Calculated properties

monoclinic InB7N8 (space group Cm, monoclinic) was studied in HSE06@PBE (remark: doubtful: the step to a band edge, which was taken from another method's bands, may not hold here), where its theoretical smallest valence-to-conduction band gap at the same k-point equals 0.403 eV.

Within PBE+U, monoclinic Mn2Ag2Li4O7 (space group C2, monoclinic) is found to have a highest spin moment of any atom of 3.960 μ_B.

A 2D slab of germanium diselenide (on the lattice of HfSe2) was studied in DFT-HSE06, where its theoretical smallest valence-to-conduction band gap at the same k-point equals 1.126 eV.

Within DFT (LDA), trigonal Pb3Ge2Si (space group P3m1, trigonal) is found to have a mean atomic volume of 28.8 Å³ per atom.

orthorhombic GeSi3 (space group Pmma, orthorhombic) was studied in DFT-PBE, where its a equals 3.911 Å, its cell length b equals 3.914 Å, its unit-cell edge length c equals 11.07 Å, its density equals 3.076 g/cm³ and its avg. NN distance r_NN equals 2.386 Å.

trigonal SiGe11 (space group P3m1, trigonal) (+0.75% uniaxial strain along [11-20]) was studied in DFT-PBE, where its ⟨ε_⊥⟩ equals -0.124 %.

orthorhombic IrRu3O8 (space group Cmmm, orthorhombic) (-1% biaxial strain in the (010) plane) was studied in DFT-PBE, where its mean atomic volume equals 10.6 Å³ per atom.

orthorhombic lithium metasilicate (space group Cmc2_1, orthorhombic) (-3.6% biaxial strain in the (001) plane, other dimensions held) was studied in rev-vdW-DF2, where its harmonic average of the effective mass of holes over crystal directions equals 2.765 m_0, its strain energy equals 16.30 meV per atom and its direction-averaged in-plane stress σ_ip (positive for tension) equals -7.954 GPa.

Within SCAN, hexagonal Nb2CSb (space group P6_3/mmc, hexagonal) (on the lattice of Nb2CAs) is found to have a density of states within about 0.2 eV of the Fermi energy of 0.345 states/eV per atom.

Within DFT-PBE, tetragonal TiZrS4 (space group I-4m2, tetragonal) (remark: doubtful) is found to have a density of states within about 0.2 eV of the Fermi energy of 0.084 states/eV per atom.

Within DFT (LDA), rhombohedral indium sulfide (space group R-3m, rhombohedral) (+1.5% biaxial strain in the (0001) plane, other dimensions held) is found to have a strain energy of 5.082 meV per atom and a direction-averaged in-plane stress σ_ip (positive for tension) of 2.472 GPa.

Within PBE+D3(BJ), hexagonal NbBiTe4 (space group P-6m2, hexagonal) (on the lattice of BiVTe4) is found to have a density of states within about 0.2 eV of the Fermi energy of 0.823 states/eV per atom.